When Cl on O's site in amorphous In-Ga-Zn oxide (In:Ga:Zn = 3:1:1) (at an O site originally bonded to In at 2.06 Å, In at 2.06 Å, In at 2.17 Å) is calculated with DD-PBE0 (remark: a learned potential made the glass; not checked against measurements; one site in one model; includes a lasting rearrangement of the glass), the (+/-) charge transition level below the CBM is -0.29 eV.